First-principles data

In2AlP3 (space group #119)
functional: GW (G0W0@r2SCAN)
calculated energy band gap: 2.20 eV

cubic perovskite lithium strontium hydride
functional: HSE06 hybrid DFT
calculated energy band gap: 2.77 eV

Ba2Rh3Ge (space group #166)
functional: r2SCAN meta-GGA
calculated energy band gap: 0.00 eV

KBa2LaF8 (space group #119)
functional: HSE06 hybrid DFT
calculated energy band gap: 8.89 eV